Computed values

Calculations on the GeH2(OH)-SiH3 + CH3C(O)OOH reaction in water (Ge-Si bond oxidation, cluster model of SiGe) (multistep oxidation in 1 M etchant with 3 extra explicit solvent waters) with ωB97M-V/SMD//B3LYP-D4 (remark: this method missed its lab check; ωB97M-V's barriers for Ge and SiGe are far above those from measured etch rates) yield a Gibbs free energy barrier at 25 °C (largest rise from the reactants or any preceding minimum) of 79.5 kJ/mol, a common logarithm of the transition-state theory (TST) rate per bond per second in 1 molar etchant at 25 °C of -1.1 and a base-10 logarithm of the second-order rate constant per bond in L/(mol·s) from the Eyring equation at 25 °C and infinite dilution of -1.1.

Calculations on the aqueous cleavage of the Si-O bond of Si(OSiH3)F2-OSiH3 (a cluster model of SiO2) by F⁻ (3 further explicit waters, etchant at 1 mol/L, associative path) with PBE0-D3(BJ)/SMD//B3LYP-D4 (remark: this method missed its lab check) yield a Gibbs free energy barrier at 25 °C (largest rise from the reactants or any preceding minimum) of 53.1 kJ/mol and a common logarithm of the transition-state theory (TST) rate per bond per second in 1 molar etchant at 25 °C of 3.5.

With ωB97M-V/SMD//B3LYP-D4, we obtain for the aqueous cleavage of the Ge-F bond of [GeF5-F]²⁻ by water (helped by HF) (3 further explicit waters, etchant at 1 mol/L, an alternative to the lowest path found, dissociative path) (remark: this method missed its lab check; continuum solvation is poor at so high a charge) a Gibbs free energy barrier at 25 °C (largest rise from the reactants or any preceding minimum) of 85.5 kJ/mol.

With r²SCAN-D4/SMD//B3LYP-D4, we obtain for Si–O scission in SiO2 by F⁻(aq) with NH4⁺(aq) (cluster model: Si(OSiH3)2F-OSiH3) (associative mechanism, 3 additional explicit waters, preformed etchant complex at 1 mol/L) (remark: this method missed its lab check) a Gibbs free energy barrier at 25 °C (largest rise from the reactants or any preceding minimum) of 56.1 kJ/mol and a log10 of the pseudo-first-order Eyring rate constant per bond in s⁻¹ at 25 °C and 1 mol/L preassociated etchant of 3.0.

With r²SCAN-D4/SMD//B3LYP-D4, we obtain for the aqueous cleavage of the Si-N bond of Si(NH2)2F-NHSiH3 (a cluster model of silicon nitride) by H3PO4 (4 further explicit waters, etchant at 1 mol/L, associative path) (remark: this method missed its lab check; probably overstates the barrier, as another protonated group would leave first; ωB97M-V's Si-N barriers are far below those from measured etch rates) a Gibbs free energy barrier at 25 °C (largest rise from the reactants or any preceding minimum) of 33.2 kJ/mol and a common logarithm of the transition-state theory (TST) rate per bond per second in 1 molar etchant at 25 °C of 7.0.

Calculations on OH⁻-mediated V–O bond scission in the V2O5 model cluster VO(OH)2-OVO(OH)2 in water (3 more waters included explicitly, 1 mol dm⁻³ etchant, proceeds by hydrolysis) with ωB97M-V/C-PCM//B3LYP-D4 (remark: this method missed its lab check; the metal has fewer neighbors than in many solids, so may react far more easily than its film; the metal may hold too few waters; ωB97M-V's barriers on metals are below measured ones; forms with a further bridge, which can be much lower, were left out) yield a Gibbs free energy barrier at 25 °C (largest rise from the reactants or any preceding minimum) of 35.5 kJ/mol and a common logarithm of the transition-state theory (TST) rate per bond per second in 1 molar etchant at 25 °C of 6.6.

Calculations on the aqueous cleavage of the Si-N bond of Si(NH2)2F-NHSiH3 (a cluster model of silicon nitride) by HF (3 further explicit waters, etchant at 1 mol/L, an alternative to the lowest path found, associative path) with r²SCAN-D4/SMD//B3LYP-D4 (remark: this method missed its lab check; ωB97M-V's Si-N barriers are far below those from measured etch rates) yield a Gibbs free energy barrier at 25 °C (largest rise from the reactants or any preceding minimum) of 66.1 kJ/mol.

With r²SCAN-D4/SMD//B3LYP-D4, we obtain for the aqueous cleavage of the Si-O bond of Si(OH)2F-OSiH3 (a cluster model of SiO2) by acid hydrolysis with H3O⁺ (no further explicit waters, etchant at 1 mol/L, associative path) (remark: this method missed its lab check; with so few waters the separated reactants lie too high, so the etchant seems too reactive) a Gibbs free energy barrier at 25 °C (largest rise from the reactants or any preceding minimum) of 85.2 kJ/mol and a common logarithm of the transition-state theory (TST) rate per bond per second in 1 molar etchant at 25 °C of -2.1.

With r²SCAN-D4/SMD//B3LYP-D4, we obtain for the aqueous oxidation of the Ge-Si bond of Ge(SiH3)(OH)2-SiH3 (a cluster model of SiGe) by HO2⁻ (3 further explicit waters, etchant at 1 mol/L, an alternative to the lowest path found, multistep oxidation) (remark: this method missed its lab check; ωB97M-V's barriers for Ge and SiGe are far above those from measured etch rates) a Gibbs free energy barrier at 25 °C (largest rise from the reactants or any preceding minimum) of 16.9 kJ/mol.

With LC-ωPBE-D3(BJ)/SMD//B3LYP-D4, we obtain for the aqueous cleavage of the Si-O bond of Si(OH)2F-OSiH3 (a cluster model of SiO2) by NH2OH (by its O) (3 further explicit waters, etchant at 1 mol/L, an alternative to the lowest path found, associative path) (remark: this method missed its lab check) a Gibbs free energy barrier at 25 °C (largest rise from the reactants or any preceding minimum) of 81.6 kJ/mol.

Calculations on the reaction in water in which HF, acting with acetic acid, cleaves the Si–O bond of a SiF3-OSiH3 cluster used to model SiO2 (associative mechanism, 3 additional explicit waters, preformed etchant complex at 1 mol/L) with r²SCAN-D4/SMD//B3LYP-D4 (remark: this method missed its lab check) yield a Gibbs free energy barrier at 25 °C (largest rise from the reactants or any preceding minimum) of 23.7 kJ/mol and a log10 of the pseudo-first-order Eyring rate constant per bond in s⁻¹ at 25 °C and 1 mol/L preassociated etchant of 8.6.

With ωB97M-V/SMD//B3LYP-D4, we obtain for H2PO4⁻-assisted hydrolysis of the Si–N bond in SiF3-NHSiH3 (a silicon nitride cluster model) in aqueous solution (plus 3 explicit H2O, etchant conc. 1 M, proceeding associatively) (remark: this method missed its lab check; ωB97M-V's Si-N barriers are far below those from measured etch rates) a Gibbs free energy barrier at 25 °C (largest rise from the reactants or any preceding minimum) of 48.7 kJ/mol and a common logarithm of the transition-state theory (TST) rate per bond per second in 1 molar etchant at 25 °C of 4.3.